Calculated properties

Crystal, Symmetry, System, Functional, Result
InCo6Sb, "P4/mmm, #123", -, HSE06, electronic DOS in a window of about ±0.2 eV centered on the Fermi energy 0.208 states/eV per atom; electron spin polarization in an energy window around EF 26.34 %; largest atomic spin magnetic moment 1.752 μB
Al3Zn2, "P-3m1, #164", -, optB86b-vdW, electronic DOS in a window of about ±0.2 eV centered on the Fermi energy 0.381 states/eV per atom
HfTi2N, Cmmm, -, PBEsol, electronic DOS in a window of about ±0.2 eV centered on the Fermi energy 0.411 states/eV per atom; average band velocity magnitude at EF 3.739 10⁵ m/s; polycrystalline shear modulus in the Voigt-Reuss-Hill approximation 97.70 GPa; VRH Young's modulus 242.8 GPa; Hill-averaged Poisson ratio 0.243; longitudinal wave velocity of the polycrystalline aggregate 5.891 km s⁻¹
GaHgSSe, "P63mc, #186", -, rev-vdW-DF2, electronic DOS in a window of about ±0.2 eV centered on the Fermi energy 0.388 states/eV per atom
Mo8Cu, "I4/mmm, #139", at the lattice parameters of TiMo8, PBEsol, electronic DOS in a window of about ±0.2 eV centered on the Fermi energy 0.797 states/eV per atom; polycrystalline shear modulus in the Voigt-Reuss-Hill approximation 80.55 GPa; VRH Young's modulus 216.9 GPa; single-crystal elastic constant C11 318.6 GPa; single-crystal elastic constant C12 207.9 GPa; single-crystal elastic constant C13 165.2 GPa
Ni4In5, I4/mmm, -, PBEsol, electronic DOS in a window of about ±0.2 eV centered on the Fermi energy 0.575 states/eV per atom
Sn5Ge3Si2, "Imm2, #44", -, PBEsol, electronic DOS in a window of about ±0.2 eV centered on the Fermi energy 0.092 states/eV per atom
Pt2Cu3, I4/mmm, -, rev-vdW-DF2+SOC, electronic DOS in a window of about ±0.2 eV centered on the Fermi energy 0.569 states/eV per atom
AuGeSb, "F-43m, #216", under uniaxial strain of +2% in the [110] direction, HSE12s, electronic DOS in a window of about ±0.2 eV centered on the Fermi energy 0.200 states/eV per atom; average band velocity magnitude at EF 8.594 10⁵ m/s
WNb2Hf2C5, "R3m, #160", -, r2SCAN, electronic DOS in a window of about ±0.2 eV centered on the Fermi energy 0.256 states/eV per atom
V2Cu, P-3m1, -, LAK, electronic DOS in a window of about ±0.2 eV centered on the Fermi energy 1.192 states/eV per atom
In5AgNi3, "I-4m2, #119", at the lattice parameters of Au3AgIn5, r2SCAN, electronic DOS in a window of about ±0.2 eV centered on the Fermi energy 0.593 states/eV per atom